Simulation summary

ωB97M-V//r²SCAN+rVV10 gives Al(NMe2)3 adsorbed on hydroxylated α-Al2O3(0001), with 15.3 bridging OH per nm² (molecular adsorption, coverage 0.73 nm⁻²) (remark: not checked against measurements; counts from the monomer, though the vapour can be largely dimers) an adsorption energy, negative when adsorption is favourable of -1.87 eV.
transition-state theory on optB88-vdW//r²SCAN+rVV10 predicts that the reaction pyridine → C5H4N* + H* (by C-H scission) on bare tungsten(110) (1.13 nm² periodic slab, gas held at 10 Pa) (remark: r2SCAN+rVV10 missed its lab check on sticking probabilities; assumes that the H is carried off) has a log10 of the site-normalized net reaction rate in s⁻¹ at 150 °C, with competing channels neglected of 4.4, a log10 of the site-normalized net reaction rate in s⁻¹ at 250 °C, with competing channels neglected of 4.4, a log10 of the site-normalized net reaction rate in s⁻¹ at 350 °C, with competing channels neglected of 4.4 and a log10 of the site-normalized net reaction rate in s⁻¹ at 450 °C, with competing channels neglected of 4.3.
DD-RSH-CAM gives a W_i center in zinc-blende AlAs (space group F-43m, #216) (remark: a lower state may be missing; this method missed its lab check) a q_min (lowest stable charge state) of 0.00 e.
LAK ΔSCF on r²SCAN geometries predicts that a Hf atom (bonded to 5 O at 2.05 to 2.17 Å and 1 W at 3.32 Å; 2.7 Å into the amorphous HfO2 from the electrode's outer plane) in a stack of metal-insulator-metal structure with W(110) electrodes and an amorphous HfO2 dielectric (remark: atoms' shifts narrowly missed their lab check; one small model of the interface; the stack has a lower, rebuilt form; a final state screened by an electron from the metal, up to 1 eV under the poorly screened one; the shift's zero is unsure by a few tenths of an eV; the frozen core made Hf's shifts 21% too large in test molecules) has a Hf 4f BE shift (reference: mean peak position in amorphous HfO2, 3–5.5 Å from the metal) of -0.63 eV.
ωB97M-V//ωB97X-D3(BJ) predicts that the unimolecular decomposition BCl2(NH2)⁻ → Cl⁻ + BCl(NH2) in vacuum (remark: not checked against measurements; the ion is at best metastable; a dipole-bound anion wouldn't show in this basis) has a dissociation energy at 0 K of 0.95 eV.
HSE06 ΔSCF on r²SCAN+rVV10 geometries gives an O atom (in C5H9O2; bonded to C, and to Si of the surface) of reacted tBuCOOH (split into C5H9O2 (on Si) and H (on O)) on dried non-crystalline SiO2 with strained, surface-exposed Si and free OH at an areal density of 1.4 nm⁻² (θ = 0.69 nm⁻²) (remark: its lab check passed, but had no case like this; one small patch, and a learned potential made the glass; the surface is metastable, as it has a lower form; other products may be lower) a binding energy Eb of the oxygen 1s level with respect to the vacuum level of the surface without adsorbates (calibrated to one measured line) of 539.04 eV and an O 1s binding energy shift relative to the substrate peak of 0.88 eV.
rev-vdW-DF2//r²SCAN+rVV10 predicts that MoCl5 on amorphous Si2N2O with 1.7 NH2/nm², 3.4 OH/nm² and 3.4 NH/nm² (molecular adsorption, coverage 0.85 nm⁻²) (remark: not checked against measurements; one small patch, and a learned potential made the glass; the surface is metastable, as it has a lower form; a bond of the surface opens) has an adsorption energy, negative when adsorption is favourable of -1.26 eV.
r²SCAN on r²SCAN+rVV10 geometries gives a surface O atom (bonded to 3 Mo, and to Al of the adsorbate; 0.2 Å above the adsorbate-free surface's top heavy atom; one of 2 alike) beside reacted AlMe3 (split into C2H6Al (on O) and CH3 (on Mo)) on Mo(110) slab with a p(2×1) array of O adatoms in threefold-coordinated hollows (½ monolayer) (θ = 0.89 nm⁻²) (remark: other products may be lower) an initial-state Bader charge of O (no core hole) of -1.33 e, an O Bader charge (core-hole state, incl. hole charge) of -0.87 e and a spread of initial-state O 1s binding-energy shifts over like sites (maximum minus minimum) of 0.11 eV.
BEEF-vdW on rev-vdW-DF2 geometries predicts that an ordered monolayer of the alkene C14H25F3 (Si-H* + R-CH=CH2 → Si-CH2CH2R*, R = 12,12,12-trifluorododecyl) on Si(111):H (1 H per topmost Si) (remark: not checked against measurements; a small difference, which magnifies errors) has an energy change per molecule added on taking the packing density from 3.13 to 3.91 per nm² (negative if energy is released) of -1.9 eV.
r²SCAN-D4//ωB97X-D3(BJ) predicts that the gas-phase ion-pair formation e⁻ + AlMe(iBu) → AlMe⁺ + iBu⁻ + e⁻ (remark: not checked against measurements) has a thermochemical threshold at 0 K of 9.46 eV.
r²SCAN on r²SCAN+rVV10 geometries predicts that a B atom (in BCl2; bonded to 2 Cl, and to Ge of the surface) of reacted BCl3 (split into BCl2 (on Ge) and Cl (on Ge)) on bare Ge(100), with buckled dimers (p(2×2)) (coverage 0.78 per nm²) (remark: other products may be lower; less sure, as electrons probably drifted into a level that the hole pulls down) has a B Bader charge (core-hole state, incl. hole charge) of 0.10 e and an increase in the adsorbate's Bader electron population with the core hole (an overestimate of the charge transfer) of 0.92.
HISS predicts that oxygen vacancy in low-density amorphous InGaZnO4 (4.75 g/cm³) (site-averaged) (remark: a learned potential made the glass; not checked against measurements) has a (2+/0) thermodynamic transition level below the conduction band edge of 0.74 eV, a thermodynamic transition level ε(+2/0) measured downwards from the CBM, after any downhill hop in each charge state of 0.60 eV and an Ec − Et(+2/0), both charges kept at one site of 0.82 eV.